Calculated properties

formula; system; theory; remark; result
free-standing (111) slab of polar orthorhombic (Pca21) HfO2 with 8 cation layers; polarization along c, H2O adsorbed on both sides, 4 per side per 45 Å² surface cell; one-shot HSE06 on r2SCAN+rVV10 orbitals and geometries; "not checked against measurements; some molecules are loosely bound and turn easily; sensitive to the arrangement of H; the k-mesh can miss a band edge"; "electron affinity (from the bulk band edge, polarization's positive face) -1.20 eV; electron affinity (from the bulk band edge, polarization's negative face) 1.99 eV"
unsupported 7-cation-layer ZrO2 (101) slab cleaved from the monoclinic P21/c phase; without adsorbed species; one-shot HSE06 on r2SCAN+rVV10 orbitals and geometries; "not checked against measurements; the k-mesh can miss a band edge"; electron affinity (from the bulk band edge, mean of both faces) 1.65 eV
a free-standing (011) film of 8 cation layers cut from polar orthorhombic (Pca21) Hf0.5Zr0.5O2; polar axis c, Hf and Zr in alternate planes, with 5 H2O taken up on each face per 37 Å² cell; one-shot HSE06 on r2SCAN+rVV10 orbitals and geometries; "not checked against measurements; some molecules are loosely bound and turn easily; sensitive to the arrangement of H; the k-mesh can miss a band edge"; "electron affinity (from the bulk band edge, polarization's positive face) 0.08 eV; electron affinity (from the bulk band edge, polarization's negative face) 2.83 eV"